Computed values

## Ir (Fm-3m), decohesion at a (111) layer of zinc atoms substituting for iridium, Γ_Zn = 3.91 nm⁻² (1 per 4 primitive 2D cells), cell charge q = 0, cleaved between atomic planes spaced by 2.22 Å
PBEsol on rescaled r2SCAN geometries results
remark: the same calculation in r2SCAN missed its lab check
change in relaxed work of separation per Zn atom (bulk-to-surface segregation energy, negative if embrittling): -0.34 eV
relative change in relaxed work of separation with respect to the pure crystal: -4.1 %

## BAs (F-43m) with 3.12% of the As atoms replaced by O (1.1×10²¹ cm⁻³), ordered uncharged dopants of point symmetry mm2, r2SCAN-optimized lattice of the undoped material, spin-orbit effects ignored
LAK on r2SCAN geometries results
remark: not checked against measurements; another form is close in energy, and other methods may prefer it
computed mean energy of the second-lowest majority-spin in-gap impurity band relative to the VBM: 0.84 eV
computed bottom of the second-lowest majority-spin impurity band in the gap above the valence band edge: 0.67 eV
computed E_top of the second-lowest majority-spin gap impurity band, referenced to EV: 1.03 eV
filling of the second-lowest majority-spin impurity band in the gap: 0.0 %
O-projected weight of the second-lowest majority-spin impurity band within the bandgap: 4 %
contribution of the neighbors of O to the second-lowest majority-spin impurity band in the gap: 52 %

## zinc-blende AlP, Nb_Al
DD-RSH-CAM results
minimum Nb–P interatomic distance in charge state +2: 2.40 Å
displacement of Nb from the lattice site in charge state +2: 0.09 Å
minimum Nb–P interatomic distance in charge state +1: 2.42 Å
displacement of Nb from the lattice site in charge state +1: 0.08 Å
minimum Nb–P interatomic distance in charge state 0: 2.45 Å
displacement of Nb from the lattice site in charge state 0: 0.05 Å

## gaseous W(CO)5(N2), name: pentacarbonyl(dinitrogen)tungsten
G0W0@ωB97X-D3(BJ)//ωB97X-D3(BJ) results
remark: not checked against measurements
binding energy of occupied level 13 counted down from the HOMO, degenerate levels counted once: 18.8 eV
binding energy of occupied level 14 counted down from the HOMO, degenerate levels counted once: 19.2 eV
binding energy of occupied level 15 counted down from the HOMO, degenerate levels counted once: 20.3 eV
binding energy of occupied level 16 counted down from the HOMO, degenerate levels counted once: 34.6 eV
binding energy of occupied level 17 counted down from the HOMO, degenerate levels counted once: 35.1 eV